First-principles data

- GaNi2V [I4/mmm], (100)-oriented surface, slab thickness = 3.9 Å: MGGAC average DOS within approximately ±0.2 eV of the Fermi level 0.770 states/eV per atom
- VHfO4, film with its surfaces parallel to the (001) planes, ~10 Å thick ({110} of the parent tetragonal lattice), outermost O replaced by Se: r2SCAN meta-GGA (remark: doubtful) average DOS within approximately ±0.2 eV of the Fermi level 0.116 states/eV per atom, spin polarization ratio near the Fermi energy 67.59 %
- Zn4NiZr5 [P4/mmm], (101)-oriented surface, slab thickness = 9.6 Å: HSE06 hybrid DFT average DOS within approximately ±0.2 eV of the Fermi level 0.578 states/eV per atom
- ZnIrLa [P-6m2]: HSEsol average DOS within approximately ±0.2 eV of the Fermi level 0.425 states/eV per atom, Fermi velocity averaged over the Fermi surface 4.680 10⁵ m/s
- Al3Ni2Ru3Ti2 [P4mm], (110)-oriented surface, slab thickness = 8.5 Å: GGA-PBEsol average DOS within approximately ±0.2 eV of the Fermi level 0.565 states/eV per atom
- SnNi2Nb [Fm-3m], (110)-oriented surface, slab thickness = 6.5 Å: DFT-LDA average DOS within approximately ±0.2 eV of the Fermi level 0.974 states/eV per atom
- In3AuTi4 [P4/mmm], (110)-oriented surface, slab thickness = 6.2 Å: HSE06 hybrid DFT average DOS within approximately ±0.2 eV of the Fermi level 0.733 states/eV per atom
- Al2HfSc4 [R-3m], (10-11)-oriented surface, slab thickness = 8.2 Å: HISS average DOS within approximately ±0.2 eV of the Fermi level 0.799 states/eV per atom
- GaCuU [P63/mmc], (10-10)-oriented surface, slab thickness = 4.0 Å: PBEsol+SOC average DOS within approximately ±0.2 eV of the Fermi level 1.863 states/eV per atom, maximum atom-resolved spin moment 2.350 Bohr magnetons, largest absolute orbital contribution to an atom's magnetic moment 1.203 Bohr magnetons
- InPt2Y [P21/m], (010)-oriented surface, slab thickness = 8.7 Å: WC average DOS within approximately ±0.2 eV of the Fermi level 0.445 states/eV per atom
- Al3CoLa3Si2 [P-62m], (10-10)-oriented surface, slab thickness = 18.4 Å: BLYP average DOS within approximately ±0.2 eV of the Fermi level 0.542 states/eV per atom
- Sc3GeS2 [P-3m1], (11-20)-oriented surface, slab thickness = 3.7 Å: r2SCAN meta-GGA average DOS within approximately ±0.2 eV of the Fermi level 0.516 states/eV per atom
- Ir4Rh [R-3m], (10-11) surface, 9.3 Å film: HSE06 hybrid DFT average DOS within approximately ±0.2 eV of the Fermi level 0.878 states/eV per atom
- Ni2CeSi2 [I4/mmm], (100)-oriented surface, slab thickness = 4.0 Å: r2SCAN meta-GGA (remark: doubtful: the cells may be in different spin or electronic states, so their differences needn't come from the stated change) average DOS within approximately ±0.2 eV of the Fermi level 1.589 states/eV per atom
- Ga8Pd6Mg [R-3], (0001)-oriented surface, slab thickness = 10.3 Å: MS-PBEl (remark: doubtful) average DOS within approximately ±0.2 eV of the Fermi level 0.300 states/eV per atom
- TaW2Mo2 [R-3m]: DFT-LDA average DOS within approximately ±0.2 eV of the Fermi level 0.435 states/eV per atom